Calculated properties

With r2SCAN+rVV10, we obtain for ordered Hg<sub>0.5</sub>Zn<sub>0.5</sub>Se (Pmn2<sub>1</sub>) (temperature: 300 K) an intragrain lattice thermal conductivity along a for a grain size of 100 nm of 0.99 W m-1 K-1, a grain-interior phonon thermal conductivity parallel to b at 100 nm grain size of 0.43 W m-1 K-1 and an intragrain lattice thermal conductivity along c for a grain size of 100 nm of 0.58 W m-1 K-1.
Calculations on Au2TeS (Cm) (at 300 K) with r2SCAN+rVV10 yield an intragrain lattice thermal conductivity along a for a grain size of 100 nm of 1.4 W m-1 K-1, a grain-interior phonon thermal conductivity parallel to b at 100 nm grain size of 6.5 W m-1 K-1 and an intragrain lattice thermal conductivity along c for a grain size of 100 nm of 3.5 W m-1 K-1.
Calculations on lithium dihydrogen arsenate (Pna2<sub>1</sub>) (temperature: 300 K) with r2SCAN meta-GGA yield an intragrain lattice thermal conductivity along a for a grain size of 100 nm of 1.4 W m-1 K-1, a grain-interior phonon thermal conductivity parallel to b at 100 nm grain size of 1.6 W m-1 K-1 and an intragrain lattice thermal conductivity along c for a grain size of 100 nm of 1.6 W m-1 K-1.
Calculations on In<sub>2</sub>GeTe (I-42d) (temperature: 600 K) with r2SCAN+rVV10 yield an intragrain lattice thermal conductivity along a for a grain size of 100 nm of 1.5 W m-1 K-1, a grain-interior phonon thermal conductivity parallel to b at 100 nm grain size of 1.5 W m-1 K-1 and an intragrain lattice thermal conductivity along c for a grain size of 100 nm of 1.3 W m-1 K-1.
Calculations on Na<sub>2</sub>Tm<sub>2</sub>B<sub>2</sub>TeO<sub>10</sub> (P2<sub>1</sub>/c) (temperature: 600 K) with r2SCAN meta-GGA yield an intragrain lattice thermal conductivity along a for a grain size of 100 nm of 1.4 W m-1 K-1, a grain-interior phonon thermal conductivity parallel to b at 100 nm grain size of 1.5 W m-1 K-1 and an intragrain lattice thermal conductivity along c for a grain size of 100 nm of 2.1 W m-1 K-1.
Calculations on Sr<sub>2</sub>InGaO<sub>5</sub> (Cmc2<sub>1</sub>) (temperature: 600 K) with r2SCAN meta-GGA yield an intragrain lattice thermal conductivity along a for a grain size of 100 nm of 3.2 W m-1 K-1, a grain-interior phonon thermal conductivity parallel to b at 100 nm grain size of 1.7 W m-1 K-1 and an intragrain lattice thermal conductivity along c for a grain size of 100 nm of 1.5 W m-1 K-1.
Calculations on Cs<sub>2</sub>K<sub>2</sub>TeO<sub>5</sub> (P4<sub>2</sub>/mnm) (temperature: 300 K) with r2SCAN meta-GGA yield an intragrain lattice thermal conductivity along a for a grain size of 100 nm of 0.62 W m-1 K-1, a grain-interior phonon thermal conductivity parallel to b at 100 nm grain size of 0.62 W m-1 K-1 and an intragrain lattice thermal conductivity along c for a grain size of 100 nm of 0.88 W m-1 K-1.
Calculations on CaAsP (C2) (temperature: 600 K) with r2SCAN meta-GGA yield an intragrain lattice thermal conductivity along a for a grain size of 100 nm of 1.9 W m-1 K-1, a grain-interior phonon thermal conductivity parallel to b at 100 nm grain size of 1.2 W m-1 K-1 and an intragrain lattice thermal conductivity along c for a grain size of 100 nm of 1.7 W m-1 K-1.
With r2SCAN+rVV10, we obtain for La2OSe2 (Pnma) (at 300 K) an intragrain lattice thermal conductivity along a for a grain size of 100 nm of 0.69 W m-1 K-1, a grain-interior phonon thermal conductivity parallel to b at 100 nm grain size of 2.8 W m-1 K-1 and an intragrain lattice thermal conductivity along c for a grain size of 100 nm of 1.5 W m-1 K-1.
Calculations on Rb<sub>2</sub>CaEuSb<sub>2</sub> (P-4m2) (temperature: 300 K) with r2SCAN+rVV10 yield an intragrain lattice thermal conductivity along a for a grain size of 100 nm of 0.84 W m-1 K-1, a grain-interior phonon thermal conductivity parallel to b at 100 nm grain size of 0.84 W m-1 K-1 and an intragrain lattice thermal conductivity along c for a grain size of 100 nm of 0.56 W m-1 K-1.
With r2SCAN+rVV10, we obtain for LaAuTe<sub>2</sub> (Pbcm) (temperature: 300 K) an intragrain lattice thermal conductivity along a for a grain size of 100 nm of 0.55 W m-1 K-1, a grain-interior phonon thermal conductivity parallel to b at 100 nm grain size of 1.1 W m-1 K-1 and an intragrain lattice thermal conductivity along c for a grain size of 100 nm of 1.2 W m-1 K-1.
Calculations on EuHfS<sub>3</sub> (Pnma) (temperature: 300 K) with r2SCAN meta-GGA yield an intragrain lattice thermal conductivity along a for a grain size of 100 nm of 2.0 W m-1 K-1, a grain-interior phonon thermal conductivity parallel to b at 100 nm grain size of 1.7 W m-1 K-1 and an intragrain lattice thermal conductivity along c for a grain size of 100 nm of 1.7 W m-1 K-1.
Calculations on LaCr(PO<sub>4</sub>)<sub>2</sub> (P-3) (temperature: 300 K) with r2SCAN+U yield an intragrain lattice thermal conductivity along a for a grain size of 100 nm of 2.5 W m-1 K-1, a grain-interior phonon thermal conductivity parallel to b at 100 nm grain size of 2.5 W m-1 K-1 and an intragrain lattice thermal conductivity along c for a grain size of 100 nm of 2.0 W m-1 K-1.
Calculations on GaRhS<sub>3</sub> (Pnma) (temperature: 300 K) with r2SCAN meta-GGA yield an intragrain lattice thermal conductivity along a for a grain size of 100 nm of 3.7 W m-1 K-1, a grain-interior phonon thermal conductivity parallel to b at 100 nm grain size of 22 W m-1 K-1 and an intragrain lattice thermal conductivity along c for a grain size of 100 nm of 4.5 W m-1 K-1.
With r2SCAN meta-GGA, we obtain for Mg<sub>2</sub>Sn<sub>3</sub>O<sub>8</sub> (P6<sub>3</sub>mc) (temperature: 300 K) an intragrain lattice thermal conductivity along a for a grain size of 100 nm of 7.6 W m-1 K-1, a grain-interior phonon thermal conductivity parallel to b at 100 nm grain size of 7.6 W m-1 K-1 and an intragrain lattice thermal conductivity along c for a grain size of 100 nm of 3.4 W m-1 K-1.
With r2SCAN+rVV10, we obtain for Cd<sub>2</sub>ZnTe<sub>3</sub> (Cc) (temperature: 300 K) an intragrain lattice thermal conductivity along a for a grain size of 100 nm of 1.9 W m-1 K-1, a grain-interior phonon thermal conductivity parallel to b at 100 nm grain size of 1.8 W m-1 K-1 and an intragrain lattice thermal conductivity along c for a grain size of 100 nm of 1.8 W m-1 K-1.